First-principles data

Pd5Ba2Si4 (space group Cmce) / r2SCAN / nearest neighbours (Pd–Si): 2.40 Å / nearest neighbours (Ba–Pd): 3.24 Å
Ta3SeBr7 (space group P3m1) / r2SCAN+rVV10 / nearest neighbours (Ta–Se): 2.52 Å / nearest neighbours (Ta–Br): 2.55 Å
C12H4B2Br2Cl4 (space group C2/c) / r2SCAN+rVV10 / nearest neighbours (C–H): 1.08 Å / nearest neighbours (C–C): 1.39 Å / nearest neighbours (C–B): 1.55 Å / nearest neighbours (C–Cl): 1.71 Å / nearest neighbours (B–Br): 1.93 Å
TlBaO2Br (space group Cmcm) / r2SCAN / nearest neighbours (Tl–O): 1.98 Å / nearest neighbours (Ba–O): 2.85 Å / nearest neighbours (Tl–Br): 3.09 Å
ThCu2NaCl8 (space group P-1) / r2SCAN+rVV10 / nearest neighbours (Cu–Cl): 2.23 Å / nearest neighbours (Th–Cl): 2.64 Å / nearest neighbours (Na–Cl): 2.74 Å
Cs2CoPd3F12 (space group P-1) / r2SCAN+U / nearest neighbours (Co–F): 1.95 Å / nearest neighbours (Pd–F): 1.96 Å / nearest neighbours (Cs–F): 3.02 Å
IrCoSi (space group P4/nmm) / r2SCAN / nearest neighbours (Co–Si): 2.32 Å / nearest neighbours (Ir–Si): 2.34 Å
UCaRb2Se4 (space group P2/m) / r2SCAN+rVV10 / nearest neighbours (U–Se): 2.80 Å / nearest neighbours (Ca–Se): 2.96 Å / nearest neighbours (Rb–Se): 3.36 Å